DFT results

Ca2AgAl (P21/m, monoclinic) by r2SCAN -> volume 27.9 Å³/atom
ordered Cd0.5Zn0.5F2 (I41/a, tetragonal) by r2SCAN -> energy above hull 22 meV/atom, cohesive energy 3.53 eV/atom, density 5.69 g/cm³